Computed values

1. AgRh2Zn3 (Cmmm, no. 65), neutral vacancy on the zinc sublattice (14-fold site), 24 atoms per supercell: r²SCAN+D3(BJ)+SOC density of states within about 0.4 eV of the Fermi level 0.320 states/eV per atom
2. K2O4U (I4/mmm, no. 139), (001) face, 19.8-Å-thick slab: HSE12 ionization energy 5.1 eV
3. Rh4Pt5, (110) film, about 12 Å thick ({100} on the underlying cubic axes): GGA-PBEsol work function 5.6 eV
4. W3Mo5 (Pmm2): LDA density of states within about 0.4 eV of the Fermi level 0.604 states/eV per atom
5. Cu2Ge (P4/nmm), (100) surface, 9.2 Å film: r²SCAN work function 4.7 eV
6. Ru6Ta2Ti3W (Immm, no. 71): optB88-vdW calculated band gap 0.0 eV
7. CdS3Zn2 (R3m, no. 160), (11-20) face, 7.8-Å-thick slab: GGA-PBEsol electron affinity 3.9 eV
8. Al5As5InP (P3m1, no. 156), neutral vacancy on the indium sublattice, 48-atom simulation cell, with respect to the elemental phases: GGA-PBEsol (remark: doubtful) formation energy 2.6 eV
9. Hf3Mn2Pd (P4/mmm, no. 123), (110) face, 6.7-Å-thick slab: r²SCAN+rVV10 calculated band gap 0.0 eV
10. Bi4SY5 (I4/m, no. 87), (001) face, 6.1-Å-thick slab: r²SCAN+SOC work function 3.6 eV
11. P (Amm2, no. 38), neutral copper interstitial, 24-atom simulation cell, with respect to the elemental phases: HSE06+D3(BJ) (remark: doubtful: it includes the strain energy of another functional's geometry) formation energy 0.4 eV
12. As3BiSe6 (P2_1/m, no. 11), (100) face, 21.9-Å-thick slab: r²SCAN (remark: doubtful: it includes the strain energy of another functional's geometry) surface energy 0.2 J/m2